Calculated properties

Task: estimate the r2SCAN + T-matrix and Boltzmann transport result for the N_i defect in monoclinic Ga2O3 (charge 0, 1 unpaired e⁻, defect conc. 1E20/cm³) (remark: this method missed its lab check; leaves out scattering by the defect's spin or reorientation).
Answer: avg. phonon-defect relaxation rate 1/τ_def (f = 1.5 THz) 1.2 ns⁻¹, avg. phonon-defect relaxation rate 1/τ_def (f = 2 THz) 4.7 ns⁻¹, avg. phonon-defect relaxation rate 1/τ_def (f = 3 THz) 40 ns⁻¹, avg. phonon-defect relaxation rate 1/τ_def (f = 4 THz) 62 ns⁻¹ and avg. phonon-defect relaxation rate 1/τ_def (f = 6 THz) 67 ns⁻¹

Task: estimate the RPBE result for diffusion of the pair of substitutional S and a vacancy on Rh sites along the Σ3 (112)[1-10] symmetric tilt grain boundary in CsCl-type RhAl (remark: not checked against measurements).
Answer: migration activation energy Ea,m parallel to [1-10] 3.32 eV

Q: What does ωB97M-V//ωB97X-D3(BJ) give for the gas-phase dissociative electron attachment e⁻ + RhCp(CO)(thf) → RhCp(thf)⁻ (as loosely held pieces) + CO (thf: tetrahydrofuran) (remark: not checked against measurements; a ground state's spin is unsure)?
A: The thermochemical onset at 0 K is 1.91 eV.

Q: What does RPBE on rescaled r2SCAN geometries give for a free-standing 0.81 nm diameter [100] nanowire of Ni2Si (Pnma) (24 atoms per repeat, as Ni16Si8) (remark: partly reconstructed from the ideal cut)?
A: The g(EF), electronic density of states per atom at the Fermi level is 0.549 states/(eV atom).

Task: estimate the r2SCAN+rVV10 result for a-Si2N2O with NH2, OH and NH at 1.7, 3.4 and 3.4 per nm² respectively, after adsorption of 6.8 HF per nm² (in-plane supercell area: 1.18 nm2) (remark: a rebuilt layer, which a real surface needn't reach; one patch of a glass that a learned potential made; the starting surface has a lower form).
Answer: ⟨q_Bader⟩, added H, CN_N = 1 0.41 e and d(H-N), mean for added H bonded to 1 N 1.013 Å

Q: What does rev-vdW-DF2 give for cyclic surface species [CH(SiH3)CHCHCHCH] on the Si termination of Mo5Si3(110) (remark: some starts fell apart, so it may be short-lived)?
A: The longest intra-adsorbate C-C bond length is 1.58 Å.

Q: What does r2SCAN with a full core hole give for an O atom (neighbours In at 2.17 Å (which has 5 O), In at 2.18 Å (6 O), In at 2.18 Å (5 O), In at 2.29 Å (6 O)) in amorphous In-Ga oxide (In:Ga = 2:1) (defect-free, quenched sample 7, 1 eV broadening, energy scale calibrated to ZnO's measured peak) (remark: not checked against measurements; a learned potential made the glass)?
A: The O K-edge XANES peak height (absolute cross section, peak 1 of 2) is 1.41 Mb and the O K-edge absorption cross section at the 2nd of 2 peaks is 0.88 Mb.

Q: What does r2SCAN on r2SCAN+rVV10 geometries give for P-substituted 2H-WSe2 (P63/mmc, 1% of Se replaced, N_P = 3.2×10²⁰ cm⁻³) (layered crystal in bulk form, neutral dopant superlattice, r2SCAN+rVV10 cell parameters of the undoped host, SOC excluded) (remark: not checked against measurements)?
A: The no. of itinerant holes per dopant atom is 1.

Task: estimate the r2SCAN on r2SCAN+rVV10 geometries result for a freestanding ZrO2 membrane with (011) faces and 8 cation layers, derived from the polar oIII polymorph (Pca2_1) (polar c axis, 1 O replaced by N on the positive surface and 1 by F on the negative surface per 38 Å² cell) (remark: not checked against measurements; the bare film is only metastable).
Answer: energy change from the bare film (per pair of charges put on the faces, taking up HF and NH3 and giving off H2O, negative if favorable) 0.047 eV

Q: What does transition-state theory on PBEsol with r2SCAN+rVV10's prefactor give for Al/Ag(100), single adatom at a close-packed step (remark: the same calculation in r2SCAN+rVV10 missed its lab check on barriers)?
A: The per-path rate constant for interlayer hopping down the step at 25 °C is 0.034 s⁻¹, the per-path rate constant for interlayer hopping down the step at 100 °C is 25 s⁻¹, the per-path rate constant for interlayer hopping down the step at 250 °C is 47000 s⁻¹ and the per-path rate constant for interlayer hopping down the step at 400 °C is 3.1e+06 s⁻¹.

Task: estimate the rev-vdW-DF2 result for the reaction Rh(MeCp)(chd)* → Rh(cyclo[C(CH2)CHCHCHCH])(chd)* + H* on Rh(111) precovered with 7.6 CO per nm² (1.57 nm² cell, chd: 1,3-cyclohexadiene) (remark: this method missed its lab check on clean surfaces' barriers; any barrier to entering the layer is left out).
Answer: apparent activation energy relative to the gas-phase reactant -1.75 eV

Task: estimate the r2SCAN+rVV10 result for the band of the Si-O stretch of OH bonded to Si (mixed with the motion of the slab's own bonds; one mode per cell) at the reacting site before the step O-HfCl3* + H2 → O-HfHCl2* + HCl (earlier: HfCl4 binds at O-H and loses Cl as HCl) on α-cristobalite SiO2(101) with 4.9 single silanols per nm² (1.6 nm² cell) (remark: such values missed their lab check in r2SCAN+rVV10).
Answer: wave number (harmonic) 929 cm-1 and harmonic frequency with H replaced by D 909 cm-1

Task: estimate the r²SCAN result for an O atom (bonded to 1 In and 2 Ga; to 2 In and 2 Ga without the defect; 3.36 Å from the defect) at an O vacancy holding one H (charge -1; as H on metal; the missing O was bonded to 3 In and 1 Zn; nearest metals In at 1.7 Å, Zn at 1.7 Å, In at 2.1 Å, In at 2.5 Å and Ga at 3.6 Å) in amorphous InGaZnO4 (a-InGaZnO4) (remark: such values missed their lab check; a learned potential made the glass; it may ionize in a larger cell; metals trap two of the electrons, and in HSE06 such forms are almost never as stable as charge +1).
Answer: electric quadrupole coupling constant C_Q of the O-17 nucleus -3.30 MHz and electric field gradient asymmetry parameter 0.52

Task: estimate the LC-ωPBE-D3(BJ)/SMD//B3LYP-D4 with no outer waters result for the aqueous conversion of [Ce(C2H5O7P2)(OH)(H2O)4] (dodecahedral, singlet, ligand bound by 3 phosphoryl O, protonated at alcohol O and phosphoryl O) to [Ce(C2H5O7P2)(OH)(H2O)4] (square antiprismatic, singlet, ligand bound by 1 alcohol O and 2 phosphoryl O, protonated at phosphoryl O ×2) (ligand, in any protonation state: 1-hydroxyethane-1,1-diphosphonate) (remark: not checked against measurements).
Answer: standard Gibbs energy change at 25 °C -2.3 kJ/mol

Q: What does r2SCAN on HSE06 geometries give for V_O-Si_Hf in o-HfO2 (Pca21) (charge -3, spin 1/2, on the O site with 3 Hf at a mean 2.10 Å, about C1 symmetry, nucleus: Hf with 6 O at 2.08 to 2.76 Å and 1 Si at 2.59 Å, 2.59 Å from the atom with the most spin) (remark: the electron may be partly the host's own)?
A: The N↑ − N↓ in the atom's Voronoi cell is 0.205 electrons.

Task: estimate the r2SCAN+rVV10//rev-vdW-DF2 result for the reaction BHF2* → BF2* + H* on Pt(111) (remark: not checked against measurements).
Answer: reaction energy relative to isolated adsorbed species, without coadsorbate interactions -1.57 eV

Q: What does optB88-vdW on rev-vdW-DF2 geometries give for an ordered monolayer of the carboxylic acid C12H25NO2 (R-COOH → RCOO* + ½ H2, R = 11-aminoundecyl) on bare Ir(111) (3.93 molecules per nm², 1 per cell) (remark: not checked against measurements; noisy by about 0.05 eV)?
A: The surface work function prior to functionalisation is 5.77 eV.

Task: estimate the r2SCAN-D4//ωB97X-D3(BJ) (ωB97X-V for some structures) result for the post-reactive complex for WH(O)Cl3 + AlH3 → WH2(O)Cl2 + AlH2Cl (ligand exchange, gas phase) (singlet spin state) (remark: not checked against measurements).
Answer: enthalpy change from the free reactants at 298 K -173.4 kJ/mol

Task: estimate the r2SCAN with HSE06 band edges result for interstitial Ar in zinc-blende BP (F-43m) (in the growth that favours it most, with chemical potentials relative to the elements of 0 eV for Ar) (remark: a lower state may be missing; an unsure finite-size correction; not checked against measurements).
Answer: formation energy (charge +2, Fermi level at VBM) 11.79 eV

Task: estimate the r²SCAN result for the Sb_N defect in cubic TiN (Fm-3m) (chemical-potential range limited by precipitation of the pure elements or by vacancies forming spontaneously, without other compounds as competing phases) (remark: not checked against measurements).
Answer: solution energy of Sb under Ti-rich conditions, relative to bulk Sb 8.35 eV and solution energy of Sb under N-rich conditions, relative to bulk Sb 10.57 eV

Q: What does r²SCAN give for Ti on La's site in hexagonal La2O3 (P-3m1) (net spin 1 μB at charge 0 and 0 μB at charge -1, in a metastable form at charge -1) (remark: from an extrapolated curve; such values missed their lab check)?
A: The E_rel (q = -1, from the q = 0 geometry) is 0.79 eV and the electron–phonon coupling strength (Huang–Rhys factor) in charge state -1, from the geometry of charge state 0 is 25.

Task: estimate the RPBE on rescaled r2SCAN geometries result for a free-standing 4.12 nm thick (001) film of tetragonal NbAs (I41md) (thickness: 28 atomic layers, termination: asymmetric (Nb on top), temperature: 300 K, transport axis: in-plane <100> with the higher conductance) (remark: not checked against measurements).
Answer: ballistic conductance normalised to width 8.51 G₀/nm, Sharvin conductance per unit area 0.159 ×10¹⁵ S/m², specific ballistic conductance (G/A) divided by its bulk value 2.96, σ/σ_bulk in the constant relaxation time approximation with τ = τ_bulk 2.34 and majority-spin ballistic conductance fraction G_maj/(G_maj + G_min) 48 %

Q: What does r2SCAN+rVV10//rev-vdW-DF2 give for the conversion of adsorbed Hf(NH3)Cl2 to adsorbed Hf(HCl)(NH2)Cl on the Hf/N-terminated HfN(100) surface (remark: this method puts whole depositions too far uphill)?
A: The reaction energy relative to isolated adsorbed species, without coadsorbate interactions is 1.65 eV.

Task: estimate the r²SCAN result for cubic GaN (F-43m) (sheared along [11-2] on (111), cell otherwise free to relax).
Answer: strain along the plane normal under 21% shear -0.6 %, strain along the plane normal under 24.5% shear -0.9 %, strain along the plane normal under 28% shear -1.2 %, strain along the plane normal under 31.5% shear -1.6 %, strain along the plane normal under 35% shear -1.9 % and strain along the plane normal under 38.5% shear -2.2 %

Q: What does r2SCAN with HSE06 band edges give for interstitial Mn in ZrSiO4 (I41/amd) (remark: a lower state may be missing)?
A: The zero-phonon energy for hole capture at a centre of charge +1 is 3.96 eV, the dFC (hole capture, initial charge state +1) is 0.84 eV, the average phonon energy for hole capture in charge state +1 is 73 meV, the Huang–Rhys factor (lower bound) for hole capture in the +1 charge state is 11.6, the classical hole capture barrier (q = +1) is 2.88 eV and the emission bandwidth at 300 K for hole capture by a center of charge +1 is 0.62 eV.

Q: What does r2SCAN ΔSCF on HSE06 geometries give for an O atom (bonded to 2 Si at 1.62 to 1.65 Å with an angle of 137°; 2.3 Å from the defect's centre; 1.9 Å into the amorphous SiO2 from the interface) at a Si dangling bond (backed by three O) with added Br (charge 0; 2.9 Å into the amorphous SiO2 from the interface) in a stack of SiO2 layer on the (001) surface of silicon (remark: atoms' shifts narrowly missed their lab check; one small model of the interface)?
A: The XPS binding-energy shift of O 1s from the same atom's defect-free value is 0.29 eV.

Q: What does one-shot HSE06 on r2SCAN+rVV10 orbitals and geometries give for a substrate-free cubic CeO2 film (Fm-3m fluorite phase, (100) orientation, 6 cation layers) (1 O replaced by 2 F apiece on each surface per 29 Å² cell) (remark: not checked against measurements)?
A: The surface formation energy (mean of both faces, relative to the crystal and free HF and H2O at 0 K) is 0.16 J m-2, the energy relative to the bulk cubic (fluorite, Fm-3m) phase and free HF and H2O at 0 K is 49.0 meV per cation, the total-energy change per oxygen atom of the bare film replaced by 2 F, with uptake of HF and release of H2O (exothermic if negative) is -2.482 eV and the change in ionization potential relative to the bare film (from the bulk VBM, averaged over both surfaces) is 0.41 eV.

Q: What does rev-vdW-DF2 give for interstitial oxygen just below the Si/Ti-terminated (210) surface of TiSi (axes b < c < a, 1.0 O atoms/nm², most stable site up to 2.15 Å deep) (remark: this method missed its lab check on pure metals; a host atom moved far off its site)?
A: The absorption energy (O referenced to gas-phase H2O − H2, negative = exothermic) is -0.35 eV and the energy referenced to oxygen adsorbed on the surface is 1.32 eV.

Task: estimate the DD-PBE0 on HSE06 geometries result for O on N's site next to Ti on Al's site in wurtzite AlN (P63mc) (charge -1, spin 3/2, about C1 symmetry, nucleus: O with 3 Al at 1.80 to 1.91 Å and 1 Ti at 2.16 Å, part of the defect, 2.16 Å from the atom with the most spin).
Answer: isotropic ¹⁷O hyperfine constant A_iso -21.2 MHz, anisotropic ¹⁷O hyperfine coupling constant b (A∥ = a + 2b) 2.11 MHz, oxygen-17 quadrupole coupling constant (QCC) 1.67 MHz and N↑ − N↓ in the atom's Voronoi cell 0.129 electrons

Q: What does ωB97M-V//ωB97X-D3(BJ) give for the gas-phase dissociative ionization e⁻ + SeH(NHtBu) → SeH⁺ + NHtBu + 2 e⁻ (remark: not checked against measurements)?
A: The thermochemical onset at 0 K is 11.98 eV.

Task: estimate the r²SCAN result for an O atom (bonded to 1 Ga and 3 Zn; 3.57 Å from the defect) at interstitial H (charge +1; as a hydroxyl; nearest metals Zn at 2.6 Å, Zn at 2.6 Å, Zn at 2.7 Å, Zn at 3.1 Å and Ga at 3.4 Å) in amorphous Ga-Zn oxide (Ga:Zn = 1:5) (remark: such values missed their lab check; a learned potential made the glass; includes a lasting rearrangement of the glass).
Answer: electric quadrupole coupling constant C_Q of the O-17 nucleus 2.35 MHz and electric field gradient asymmetry parameter 0.31

Task: estimate the HSE result for Cu on Zn's site next to Si on Zn's site in wurtzite ZnO (P63mc) (charge +2, spin 1/2, about C1 symmetry, nucleus: Si with 4 O at 1.64 to 1.67 Å, part of the defect, 3.54 Å from the atom with the most spin) (remark: the isotropic part lacks core polarization).
Answer: ²⁹Si HFC Axx (principal value of smallest magnitude) 0.40 MHz, median-magnitude eigenvalue of A(²⁹Si) 0.44 MHz and ²⁹Si principal hyperfine coupling constant of largest magnitude -0.47 MHz